Calculated properties

CoMn2Zn (space group P4mm, tetragonal), (110) slab, 4.0 Å slab by v2-sregTM => net magnetization 2.10 μB/atom
CoFe2NiPt2 (space group P4mm, tetragonal), (110) slab, 7.5 Å slab by PBEsol => net magnetization 1.51 μB/atom
La2CoNiO6 (space group R-3), (11-20) surface, 5.4 Å film by r2SCAN => net magnetization 0.41 μB/atom
YIr2O6 (space group P-31m), (11-20) surface, 5.2 Å film by HSE12s (remark: not the ground state) => net magnetization 0.33 μB/atom
CrSe6Ta2 (space group C2/m, monoclinic), two-dimensional structure, 2-layer slab by MGGAC => net magnetization 0.28 μB/atom
MgNi3F8 (space group R-3m) by r2SCAN+rVV10 => net magnetization 0.50 μB/atom
FeO6Sr2Ta, slab cut parallel to the (010) plane, thickness ≈ 11 Å, Se substituted for the outermost O by r2SCAN => net magnetization 0.49 μB/atom
BaCrNbO6Sr (space group F-43m, cubic) by rSCAN (remark: not the ground state) => net magnetization 0.30 μB/atom